Calculated properties

formula & case & functional & remark & peak total electron-impact ionization cross section [Å²] \\
\hline
gaseous Si(OtBu)3 & name: tris(tert-butoxo)silicon & binary-encounter-Bethe (BEB) theory on Hartree-Fock orbitals with an ωB97M-V threshold & this method missed its lab check & 37.7 \\